Simulation summary

Task: estimate the DFT-LDA result for Sb substituting for Nb in a sheet of Nb2CS2 (1 in 14).
Answer: length of lattice vector a 3.248 angstrom, vertical distance between the top and bottom atoms 5.688 angstrom, mean dopant–neighbour distance over the 6 closest atoms 2.454 angstrom and relative variation of the area per atom 1.636 %

Q: What does PBE+D3(BJ) give for a 2D form of AlScO<sub>3</sub> (P3m1, no. 156) (4 layers) (remark: doubtful)?
A: The work function Φ is 8.8 eV.

Q: What does PBE+D3(BJ) give for TaW<sub>3</sub>S<sub>8</sub> (P-6m2, no. 187)?
A: The formation energy from the elements is -1.0 eV atom⁻¹.

Q: What does DFT (PBEsol) give for the (11-20) surface of CuPt-ordered InGaSb2 (R3m) (4.5 Å film)?
A: The calculated min. direct gap is 1.284 eV.
Measurements on bulk Ga0.5In0.5Sb (alloy, F-43m) find a band gap of 0.34 eV.

Task: estimate the optB86b-vdW result for ThCd<sub>3</sub> (P6<sub>3</sub>/mmc, no. 194).
Answer: DOS within ~0.2 eV of E<sub>F</sub> 0.553 states/eV per atom

Task: estimate the DFT-LDA result for a 2D form of Ga<sub>3</sub>TeSe<sub>2</sub>.
Answer: electron affinity (EA) 4.1 eV

Task: estimate the DFT-LDA result for a neutral S monovacancy in NbS<sub>2</sub> (P6<sub>3</sub>/mmc, no. 194) (24-atom cell) (remark: doubtful).
Answer: DOS within ~0.4 eV of E<sub>F</sub> 0.561 states/eV per atom

Task: estimate the optB88-vdW result for ordered In<sub>0.5</sub>Ga<sub>0.5</sub>ScO<sub>3</sub> (R3, no. 146).
Answer: calculated VBM–CBM gap 3.0 eV

Task: estimate the DFT (PBE) result for the (001) CoWP surface (Pnma, no. 62) (10.1 Å film).
Answer: work function Φ 4.3 eV

Q: What does MACE-MPA-0 (machine-learned potential) give for the (110) TaReS<sub>2</sub>Te<sub>2</sub> surface (Imm2, no. 44) (5.1 Å film)?
A: The γ<sub>surf</sub> is 0.4 J/m2.

Task: estimate the DFT (PBE) result for Bi substituting for Hf in pyrochlore Y2Hf2O7 (Fd-3m) (1 in 8).
Answer: length of lattice vector a 10.58 angstrom, mean dopant–neighbour distance over the 6 closest atoms 2.253 angstrom and atomic volume change ΔΩ/Ω<sub>0</sub> 2.289 %

Q: What does DFT-LDA give for 1T-TaS<sub>2</sub> (P-3m1, no. 164)?
A: The DOS within ~0.4 eV of E<sub>F</sub> is 0.464 states/eV per atom.

Task: estimate the DFT (PBE) result for the (001) rock-salt LaAs surface (6.2 Å film).
Answer: ionisation energy 3.6 eV

Q: What does PBE+D3(BJ) give for CuBi<sub>2</sub>LaSe<sub>5</sub> (P3m1, no. 156)?
A: The length of lattice vector a is 4.196 angstrom and the unit-cell parameter c is 15.84 angstrom.

Task: estimate the DFT (PBE) result for the (110) ScTaMnCo surface (P4mm, no. 99) (10.8 Å film) (remark: doubtful).
Answer: DOS within ~0.2 eV of E<sub>F</sub> 1.089 states/eV per atom

Q: What does DFT (PBE) give for Pb on a lattice site in bcc Mo (1 in 32)?
A: The length of lattice vector a is 3.176 angstrom, the mean dopant–neighbour distance over the 8 closest atoms is 2.847 angstrom and the atomic volume change ΔΩ/Ω<sub>0</sub> is 1.375 %.

Task: estimate the DFT (PBEsol) result for the (100) Sc<sub>2</sub>AlN<sub>3</sub> surface (Cmc2<sub>1</sub>, no. 36) (10.6 Å film).
Answer: γ<sub>surf</sub> 1.6 J/m2

Task: estimate the WC result for the (11-20) surface of CuInSSe (P3m1) (8.0 Å film).
Answer: electron affinity (EA) 4.7 eV

Q: What does MEAM (force field) give for the (110) Pt2Mo-type VNi<sub>2</sub> surface (Immm, no. 71) (10.2 Å film)?
A: The γ<sub>surf</sub> is 2.0 J/m2.

Q: What does PET-OMat-S (machine-learned potential) give for FePtSi<sub>4</sub> (R-3m, no. 166)?
A: The bulk modulus is 153 GPa.

Q: What does SevenNet-0 (machine-learned potential) give for TiReSi (P-62m, no. 189)?
A: The formation energy from the elements is -0.8 eV atom⁻¹.

Task: estimate the DFT-LDA result for a neutral Ga-on-Al antisite (site 2 of 3) in GaAlN2 (P3m1) (48-atom cell, from the pure elements) (remark: doubtful: it includes the strain energy of another functional's geometry).
Answer: ΔE<sub>f</sub> 1.8 eV

Q: What does DFT (PBEsol) give for the (0001) Al<sub>2</sub>O<sub>3</sub> surface (P3<sub>1</sub>21, no. 152) (8.3 Å film)?
A: The ionisation energy is 7.0 eV.

Q: What does DFT (PBEsol) give for a (001)-oriented film of CoPd (about 9 Å thick ({311} on the underlying cubic axes), with Rh for the outermost Pd)?
A: The avg. NN distance r<sub>NN</sub> is 2.479 angstrom, the vertical distance between the top and bottom atoms is 7.093 angstrom and the nearest-neighbour distance from a substitution site to the rest of the slab is 2.459 angstrom.

Q: What does DFT (PBEsol) give for the (010) surface of Ca2PtZn (Amm2) (6.3 Å film)?
A: The calculated VBM–CBM gap is 0.0 eV.

Task: estimate the PET-OMAD-S (machine-learned potential) result for InGa2AlSbAs3 (Cm).
Answer: longitudinal sound speed in the polycrystalline material 4.377 km s⁻¹, isotropic aggregate V<sub>S</sub> 2.441 km s⁻¹ and Debye temperature derived from elastic moduli 275.0 K

Q: What does DFT (PBE) give for Ge substituting for B in calcite-type ScBO3 (R-3c) (1 in 6) (remark: doubtful)?
A: The highest spin magnetic moment among all atomic sites is 0.343 μ_B.

Task: estimate the DFT (PBE) result for a neutral Si monovacancy (site 3 of 6) in Si<sub>6</sub>CGe<sub>5</sub> (P3m1, no. 156) (36-atom cell).
Answer: DOS within ~0.4 eV of E<sub>F</sub> 0.197 states/eV per atom

Task: estimate the DFT (PBEsol) result for the (11-20) CuPt-ordered GaAs<sub>0.5</sub>Sb<sub>0.5</sub> surface (6.3 Å film) (remark: doubtful).
Answer: DOS within ~0.2 eV of E<sub>F</sub> 0.079 states/eV per atom

Task: estimate the DFT (PBEsol) result for FeTeS (Pmn2<sub>1</sub>, no. 31).
Answer: average distance between S and its 3 nearest neighbours 2.295 angstrom

Task: estimate the DFT-LDA result for Y5Si3 (P63/mcm).
Answer: DOS within ~0.4 eV of E<sub>F</sub> 0.679 states/eV per atom

Task: estimate the PET-OMat-S+D3(BJ) (machine-learned potential) result for a neutral S monovacancy (site 2 of 3) in ordered MoS<sub>1.5</sub>Se<sub>0.5</sub> (P3m1, no. 156) (24-atom cell, from the pure elements).
Answer: ΔE<sub>f</sub> 3.6 eV